O2 Sn1(0001) (No. 154) (8.3 Å film) was studied in MACE-MPA-0 (machine-learned potential), where its surface formation energy equals 0.3 J m-2.

Al1 In1 P1 Sb1(11-20) (No. 156) (6.4 Å film) was studied in DFT-PBE, where its surface formation energy equals 0.3 J m-2.

Ir1 Mn3(10-10) (No. 194) (13.3 Å film) was studied in DFT-PBEsol (remark: doubtful), where its surface formation energy equals 3.1 J m-2.

Within SevenNet-0 (machine-learned potential), the (010) surface of Fe4Ni (Fmmm) (6.0 Å film) is found to have a surface formation energy of 1.4 J m-2.

C1 Nb1 Ta1(11-20) (No. 156) (6.2 Å film) was studied in PET-OMat-S (machine-learned potential), where its surface formation energy equals 3.1 J m-2.

Within DFT-PBE, tetragonal SrTiO<sub>3</sub>(100) (No. 140) (8.2 Å film) (remark: doubtful: it includes the strain energy of another functional's geometry) is found to have a surface formation energy of 1.0 J m-2.

rutile CrO<sub>2</sub>(100) (8.8 Å film) was studied in MACE-MPA-0 (machine-learned potential), where its surface formation energy equals 0.9 J m-2.

Bi2 Ca4 O1(100) (No. 139) (7.0 Å film) was studied in DFT-PBEsol, where its surface formation energy equals 0.9 J m-2.

The (100) surface of BaSrTiO4 (I4mm) (5.9 Å film) was studied in SevenNet-l3i5 (machine-learned potential), where its surface formation energy equals 1.0 J m-2.

Within revPBE, the (11-20) face of sudburyite (PdSb) (4.1 Å film) (remark: doubtful: it includes the strain energy of another functional's geometry) is found to have a surface formation energy of 0.5 J m-2.

As1 Ga3 P1 Sb1(11-20) (No. 156) (8.1 Å film) was studied in DFT-PBEsol, where its surface formation energy equals 0.6 J m-2.

monoclinic Li<sub>2</sub>SO<sub>4</sub>(100) (8.1 Å film) was studied in SevenNet-0 (machine-learned potential), where its surface formation energy equals 0.3 J m-2.

Al1 O6 Sc1 Y2(11-20) (No. 187) (7.0 Å film) was studied in PET-OMat-S (machine-learned potential), where its surface formation energy equals 1.0 J m-2.

Within PET-OMat-S (machine-learned potential), the (010) surface of In2Ga2AlP5 (Cm) (7.9 Å film) is found to have a surface formation energy of 0.7 J m-2.

The (111) surface of LuIn3 (Pm-3m) (5.2 Å film) was studied in DFT-PBE (remark: doubtful: it includes the strain energy of another functional's geometry), where its surface formation energy equals 0.7 J m-2.

Within RPBE, Cd2 Te3 Zn1(110) (No. 36) (4.4 Å film) (remark: doubtful: it includes the strain energy of another functional's geometry) is found to have a surface formation energy of 0.1 J m-2.

Within DFT-PBEsol, the (100) surface of PtCoAl (I4mm) (4.1 Å film) is found to have a surface formation energy of 2.2 J m-2.

Within DFT-PBE, Ir1 Ni1(110) (No. 123) (15.1 Å film) is found to have a surface formation energy of 2.6 J m-2.

Within DFT-r2SCAN, Hf1 O2(001) (No. 61) (15.1 Å film) is found to have a surface formation energy of 2.0 J m-2.

Within DFT-PBEsol, As3 Ga1 In2(100) (No. 44) (6.4 Å film) (remark: doubtful: it includes the strain energy of another functional's geometry) is found to have a surface formation energy of 0.6 J m-2.

C2 Nb1 Ta1(11-20) (No. 187) (6.1 Å film) was studied in DFT-r2SCAN (remark: doubtful: it includes the strain energy of another functional's geometry), where its surface formation energy equals 2.6 J m-2.

Within DFT (LDA), As2 Cd1 Sn1(11-20) (No. 166) (4.0 Å film) (remark: doubtful: it includes the strain energy of another functional's geometry) is found to have a surface formation energy of 0.5 J m-2.

B1 In1 P1 Sb1(11-20) (No. 156) (5.9 Å film) was studied in DFT-PBE, where its surface formation energy equals 0.4 J m-2.

O3 Si1 Zn1(100) (No. 12) (17.8 Å film) was studied in DFT (LDA), where its surface formation energy equals 2.0 J m-2.